Computed values

[DFT (r2SCAN)] amorphous Al72Ta28 oxide (remark: a learned potential made the glass): static dielectric constant ε0 = 10.7
[DFT (r2SCAN)] amorphous Al83Si9Hf8 oxide (remark: a learned potential made the glass): static dielectric constant ε0 = 9.44
[DFT (r2SCAN)] amorphous Ge19Sb17Se64 (remark: a learned potential made the glass): static dielectric constant ε0 = 11.4
[DFT (r2SCAN)] amorphous In0.6Si0.3Zn0.1O1.6 (remark: a learned potential made the glass): static dielectric constant ε0 = 12.2
[DFT (r2SCAN)] amorphous Si54Na32Mg14 oxide (remark: a learned potential made the glass): static dielectric constant ε0 = 5.78
[DFT (r2SCAN)] amorphous Al38Ba24Si21La17 oxynitride with 38% N (remark: a learned potential made the glass): static dielectric constant ε0 = 14.0
[DFT (r2SCAN)] amorphous Te0.48Ge0.25Sb0.2Si0.07 (remark: a learned potential made the glass): static dielectric constant ε0 = 30.3
[DFT (r2SCAN)] amorphous silicon magnesium oxynitride (Si0.95Mg0.05O0.761N0.792) (remark: a learned potential made the glass): static dielectric constant ε0 = 6.65